When Fe_Ga-As_N in GaN (charge -1, spin 2, about C1 symmetry, nucleus: Ga with 4 N at 1.90 to 1.96 Å, 3.23 Å from the atom with the most spin) is calculated with HSE, the nuclear quadrupole coupling constant (NQCC) of gallium-69 is -13.1 MHz, the EFG asymmetry parameter η is 0.45, the integrated spin magnetization in the atom's Voronoi volume is 0.007 electrons, the atomic s spin population ρ_s (PAW sphere) is 0.002 electrons, the atomic p spin population ρ_p (PAW sphere) is 0.003 electrons and the d-orbital spin population in the atom's PAW sphere is 0.003 electrons.
When a Tc-on-Ga substitution in monoclinic Ga<sub>2</sub>O<sub>3</sub> (charge +2, spin 1, on the Ga site with 6 O at a mean 2.00 Å, about C1 symmetry, nucleus: Ga with 6 O at 1.91 to 2.18 Å, 3.17 Å from the atom with the most spin) is calculated with HSE, the nuclear quadrupole coupling constant (NQCC) of gallium-69 is 12.9 MHz, the EFG asymmetry parameter η is 0.69, the integrated spin magnetization in the atom's Voronoi volume is 0.006 electrons, the atomic s spin population ρ_s (PAW sphere) is 0.003 electrons, the atomic p spin population ρ_p (PAW sphere) is 0.003 electrons and the d-orbital spin population in the atom's PAW sphere is 0.001 electrons.